Simulation summary

With HSE06-D3(BJ)//r2SCAN+rVV10, we obtain for the etch step (*Si)2(*SiH)Ge(OH) + H2O(g) + H2O(g) → (*Si)(*SiH)Ge(OH)2 + *SiH + H2O(g) (H2O breaking the Ge-Si back bond, with a second H2O as the proton's relay) on Si₀.₅Ge₀.₅(100)(2×1) with two H per dimer (one on each atom) (site: Ge, initial bonds: O 1.81 Å, Si 2.40 Å, Si 2.41 Å, Si 2.46 Å, bond broken: 2.41 Å, cell area: 1.22 nm²) (remark: not checked against measurements; one random arrangement of the alloy) an energy of co-adsorption of both molecules prior to reaction (exothermic negative) of -0.90 eV, an overall reaction energy (isolated reactants to isolated products) of 0.45 eV, a ΔE_rxn from isolated reactants to adsorbed products (before desorption) of -0.01 eV and an energy required to desorb the volatile reaction product of 0.46 eV. With HISS, we obtain for an O vacancy (VO) in Hf1 O4 Zr1 (space group Pc) (O site, 2 Hf + 2 Zr neighbours at a mean 2.19 Å, net moment 1 μB at charge +1 and 0 μB at charge 0, metastable form at charge +1) (remark: such values missed their lab check) a ΔE_rel at q = +1, initial geometry q = 0 of 1.05 eV, a HR factor, q = +1, starting at the q = 0 geometry of 31, a 1D effective phonon energy ħΩ, charge +1, +1/0 CCD of 28 meV, a ΔE_rel at q = 0, initial geometry q = +1 of 1.03 eV, a HR factor, q = 0, starting at the q = +1 geometry of 29 and a 1D effective phonon energy ħΩ, charge 0, +1/0 CCD of 29 meV. With a mean-field microkinetic model on optB88-vdW//rev-vdW-DF2 (worse than guessing on published processes), we obtain for Ru(MeCp)2/O₃ thermal ALD of Ru on Ru(0001) (doses: 10 Pa for 2 s then 100 Pa for 10 s, with 5 s purges) (remark: this model missed its lab check; the model has no sink for the precursor's carbon, so any that stays limits growth) an ALD window lower temperature limit, 50–400 °C scan of 325 °C. Calculations on the elementary step Al(C₂H₅)₃* + RhF₆* → Al(C₂H₅)₃F* + RhF₅* on Al/Rh-terminated RhAl(110) with harmonic transition-state theory on r2SCAN+rVV10//rev-vdW-DF2 (remark: the same calculation in rev-vdW-DF2 missed its lab check on barriers; a bond is so stretched that an adsorbate may be little more than its pieces; the saddle is mainly another motion than the bond's breaking; further bonds break past the saddle) yield a log10 kb (s⁻¹ per site, unit coverages) at 300 °C of -23.5. Calculations on the initial uptake of HfCl4 after the inhibitor acetylacetone (enol) (100 Pa; a layer with a one-molecule gap in each cell wherever it stays) on adsorbate-free Cu(111) paired with beta-Si₃N₄(0001) having 6.0 OH and 6.0 NH per square nanometre (under 10 Pa of precursor) with transition-state theory on r2SCAN+rVV10 (no better than guessing on published processes) (remark: this method missed its lab check on sticking probabilities; first steps on ideal surfaces, not a film's selectivity; the slab has a lower form; this approach missed its lab check on selectivity; uptake on Cu(111) may be too high; uptake on hydroxylated Si3N4 may be too low) yield a log10 of the uptake rate on Cu(111) over that on hydroxylated Si₃N₄ at 350 °C of 6.2. Calculations on NbGa3 (space group I4/mmm) with RPBE + Boltzmann transport with electron-phonon scattering (remark: the same calculation in r2SCAN missed its lab check on Hall coefficients for a constant mean free path) yield an ordinary Hall effect (OHE) coefficient in a weak a-axis magnetic field at 295 K (negative for electrons) of -19.0 ×10⁻¹⁰ m³/C, a 295 K low-field ordinary Hall coefficient (B along c, electrons negative, holes positive) of 83.4 ×10⁻¹⁰ m³/C, a direction-averaged initial slope dρ_H/dB of the ordinary Hall resistivity at 295 K (negative if electron-like) of 15.2 ×10⁻¹⁰ m³/C and a phonon-limited Hall mobility at 295 K from direction-averaged transport coefficients of 51 cm2/V·s. With r2SCAN+rVV10, we obtain for the reaction O-H* + CoCp2 → O-Co(C5H5)* + CpH (first ligand exchange) on hydroxylated (0001) surface of α-Al₂O₃ with a bridging OH density of 15.3 nm⁻² (surface cell area 1.37 nm²) (remark: not checked against measurements; its electronic state is in doubt) a reaction energy ΔE, separated reactants → separated products of 0.70 eV and an E_rxn at the most stable site found (separated products vs. separated reactants) of 0.38 eV. With ωB97M-V/SMD//B3LYP-D4, we obtain for IM2 (aqueous W–O cleavage by HF₂⁻, WO₂(OH)-OWO₂OH cluster model of WO₃) (3 further explicit waters, etchant at 1 mol/L, a path on which the metal first binds the new group; at this point: with the bond whole and a new group other than water on the metal) a W-O Wiberg bond order (bond to the leaving group) of 0.70, an IAO charge on the central W atom of 2.15 e and a net atomic charge of the leaving O from IAO population analysis of -0.84 e. With RPBE//r2SCAN+rVV10, we obtain for the removal of one surface atom as SnF4(g) on SnO₂(110) (rutile, fluorinated, initial terminal F: 4.7 nm⁻², initial bridging F: 4.7 nm⁻², HF adsorbed: 4.7 nm⁻²) (surface unit cell of 1.29 nm²) (remark: not checked against measurements; a rebuilt layer, which a real surface needn't reach; an upper bound; sensitive to the slab's thickness) an energy cost of removal at the easiest site found, with any ligands abstracted from the surface of 0.37 eV. With DFT (r2SCAN), we obtain for an O atom (neighbours Ga at 1.81 Å (which has 4 O), Ga at 1.90 Å (3 O), Ga at 1.97 Å (5 O); 3.77 Å from the defect) at an O vacancy holding one H (charge 0; as H on metal; the missing O was bonded to 3 Ga; nearest metals Ga at 1.8 Å, Ga at 1.9 Å, Ga at 2.8 Å, Ga at 2.9 Å and Zn at 3.4 Å) in amorphous gallium zinc oxide with an atomic Ga:Zn ratio of 5:1 (remark: a learned potential made the glass; the structure isn't a minimum in HSE06; this form is never the stable one in HSE06) a s-like net spin within the atom's PAW radius of 0.009 electrons and a p spin population ρp inside the atom's PAW sphere of 0.080 electrons. With PBEsol ΔSCF on r2SCAN+rVV10 geometries, we obtain for an N atom (in C6H18N3Si; bonded to 2 C and Si, and to Ir of the surface; one of 2 alike) of reacted SiH(NMe2)3 (split into C6H18N3Si (on Ir) and H (on Ir)) on bare Ir(111) (coverage 0.98 per nm²) (remark: not checked against measurements; other products may be lower) a work-function-corrected N 1s BE shift (adsorbate-free surface Φ added) relative to N coordinated to 2 C and one Si in tris(dimethylamino)silane (TDMAS) vapor of 0.99 eV. Calculations on a substitutional Mg atom adjacent to a substitutional N atom (MgC–NC) in C (space group Fd-3m) (charge +1, C3v symmetry, atom: the defect's N, with 3 C and 1 Mg as neighbours) with PBEsol at r2SCAN's lattice yield a highest local vibrational mode (LVM) frequency with only this atom allowed to move of 941 cm-1. Calculations on the gas-phase dissociation Hf(NMe2)3(OiPr)⁺ → Hf(NMe2)3 + OiPr⁺ (rearranged) with ωB97M-V//ωB97X-D3(BJ) (remark: not checked against measurements) yield a dissociation energy D_0 of 4.00 eV. With RPBE ΔSCF on r2SCAN+rVV10 geometries, we obtain for a C atom (bonded to H, 2 C and Ru, and to W of the surface; one of 2 alike) of intact adsorbed Ru(EtCp)2 on W(110) (clean surface) (0.88 nm⁻² coverage) (remark: not checked against measurements; partly dissociated, with a bond stretched by over 18%) an EB(C 1s) + Φ(adsorbate-free surface) − EB(C 1s of C bonded to H, 2 C and Ru in gaseous Ru(EtCp)2, heavy neighbors at 1.43, 1.43 and 2.18 Å) of -0.62 eV. With LAK ΔSCF on r2SCAN geometries, we obtain for a metal with a share of the trapped electrons at an O vacancy (charge 0) in amorphous In-Ga oxide (In:Ga = 3:1) (remark: not checked against measurements; a learned potential made the glass; some sites may ionize in a larger cell; some sites aren't minima in HSE06; some sites include a lasting rearrangement of the glass) an In 3d ⟨ΔEb⟩ over 16 In sites (zero at the mean In binding energy of the film without defects) of -0.38 eV, a lowest In 3d binding energy shift among 16 In sites with respect to the In average in the defect-free film of -0.57 eV, an In 3d binding energy minus its mean over In atoms in the defect-free film, highest of 16 sites where the atom in question is In of -0.07 eV, a site-to-site variation (1σ) in the In 3d core-level shift across the 16 sites where the atom in question is In of 0.13 eV, an In 3d core-level shift (CLS) averaged over the 3 sites with 3 O as bonded neighbours and referenced to the mean In binding energy in the defect-free film of -0.48 eV and an In 3d core-level shift (CLS) averaged over the 8 sites with 4 O as bonded neighbours and referenced to the mean In binding energy in the defect-free film of -0.39 eV. With ωB97M-V//ωB97X-D3(BJ), we obtain for the reaction of Ga(CH₃)₃ with SiH₂Cl₂ to form Ga(SiHCl₂)(CH₃)₂ and CH₄ in the gas phase (remark: not checked against measurements) an enthalpy of reaction at 298 K of -27.1 kJ/mol, a molar Gibbs energy change on reaction at 100 °C and a pressure of 1 bar of -25.5 kJ/mol, a molar Gibbs energy change on reaction at 200 °C and a pressure of 1 bar of -24.3 kJ/mol, a molar Gibbs energy change on reaction at 300 °C and a pressure of 1 bar of -23.0 kJ/mol and a molar Gibbs energy change on reaction at 400 °C and a pressure of 1 bar of -21.5 kJ/mol. With optB88-vdW//rev-vdW-DF2, we obtain for the decomposition of surface-bound Al(N(CH₃)₂)F to adsorbed Al(N(CH₃)₂) and an adsorbed fluorine atom on the aluminum-terminated (110) face of γ-TiAl (remark: this method puts whole depositions too far uphill) a reaction energy at infinite separation of the adsorbed species of 0.81 eV. Calculations on the reaction Hf-O + HBr → Hf-Br + H-O of one molecule with one Hf-O bond in a-HfO₂ (at one 2.26 Å bond picked as typical, with the attacked Hf bonded to 7 O, and the leaving O to 4 Hf at angles of 103°, 114° and 137° to the bond, before the molecule comes) with r2SCAN+rVV10 (remark: a learned potential made the glass) yield a partial charge of the attacked hafnium from Bader analysis of 2.65 e and a Bader charge q(O) of the leaving atom of -1.36 e. Calculations on Sn segregated at the Σ5 (310)[001] symmetric tilt grain boundary in fcc Rh (segregation site: most compressed Rh, boundary area per solute atom = 0.91 nm²) with DFT (r2SCAN) (remark: this method missed its lab check) yield a ΔE_seg (bulk Rh substitutional reference, negative = exothermic segregation) of -0.09 eV. With RPBE on rescaled r2SCAN geometries (VASP), we obtain for Cd substituting for Al at the (111) coherent twin boundary in Al (space group Fm-3m) (remark: not checked against measurements) an E_seg at the site nearest the fault plane, negative for binding of -0.029 eV. Calculations on gaseous SnH2(CF3) (name: dihydrido(trifluoromethyl)tin) with ωB97M-V without VV10//ωB97X-D3(BJ) yield a permanent electric dipole moment of 2.55 D. With r2SCAN with semicore states, we obtain for an O atom (bonded to 2 In and 1 Zn at 2.05 to 2.22 Å) in a-In–Ga–Zn–O with cation ratio In:Ga:Zn = 1:3:2 (non-defective cell, melt-quench realization 7) (remark: such values missed their lab check; a learned potential made the glass) a ¹⁷O C_Q of 5.31 MHz. With ωB97M-V//ωB97X-D3(BJ), we obtain for the gas-phase dissociation GeCl3(OMe)⁺ → GeCl2(OMe)⁺ + Cl (remark: not checked against measurements) a dissociation energy D_0 of 1.64 eV. With r2SCAN+rVV10, we obtain for Pca2₁ Hf₀.₅Zr₀.₅O₂ with 6.25% Ge on the cation sites (single-domain (001) epitaxial film at +1% in-plane biaxial strain, single Hf₁₅Zr₁₅Ge₂O₆₄ SQS, 1 ∥ long axis, 3 ∥ polarization defined relative to the fluorite phase) an e33 (clamped-ion) of 0.54 C m⁻², an ion-relaxation contribution to e33 of -2.60 C m⁻² and an elastic constant C33 without internal-strain relaxation of 436 GPa.